DFT results

- InGaSe2 in R3m, sheet, 2 layers: PBE+D3(BJ) (remark: doubtful) ionization energy 5.73 eV
- SnSi2Ge3 in Pmn21, (100) surface, 4.1 Å film, hydrogen-capped: rev-vdW-DF2 ionization energy 5.15 eV
- 1T-vanadium ditelluride, isolated sheet, thickness of 3 layers: PBE+D3(BJ) magnetic moment per atom 0.23 μ_B/atom
- ordered ZnS$_{0.75}$Se$_{0.25}$ in P3m1, (11-20) face, 9.6 Å thick film: DFT-r2SCAN surface energy per unit area 0.44 J/m²
- Mo1 Pt1 Se6 Sn1 in R3, isolated sheet, 1-layer: r2SCAN+rVV10 hole effective mass (harmonic mean over directions) 0.471 m_0
- In5PAs4 in Cm, Ge substituting for In (site 2 of 5), 1 in 15: DFT-PBEsol (remark: doubtful) substitutional energy 0.82 eV
- ordered Si$_{0.5}$Ge$_{0.25}$Sn$_{0.25}$ in P3m1, Bi substitutional on Sn (site 2 of 2), substitution level 1/8: DFT-PBE length of lattice vector a 4.134 Å, unit-cell parameter c 13.60 Å, average distance from the dopant site to its 4 nearest neighbors 2.764 Å, atomic volume change ΔΩ/Ω$_{0}$ 1.026 %
- As1 In3 Sb2 in Imm2, (010) face, 20.3 Å thick film: DFT-PBEsol surface energy per unit area 0.45 J/m²
- Ge1 Si1 W1 in Cmmm: MACE-MPA-0 (machine-learned potential) E$_{form}$ -0.12 eV per atom
- Mo1 N2 Ti1 in P3m1: DFT-PBE N(E) within ~0.4 eV of E$_{F}$ 0.491 states/eV per atom, spin polarization around the Fermi energy -3.77 %, maximum spin magnetic moment on a single atom 0.234 μ_B
- rhombohedral tungsten disulphide, isolated sheet, thickness of 3 layers: HSE06@PBE (remark: doubtful) electron affinity (EA) 3.69 eV
- ferroelectric orthorhombic zirconium dioxide, (100) face, 7.9 Å thick film: DFT-PBEsol mean nearest-neighbour distance 2.021 Å, slab thickness d between the centres of the outermost atoms 7.170 Å, shortest interatomic contact 2.015 Å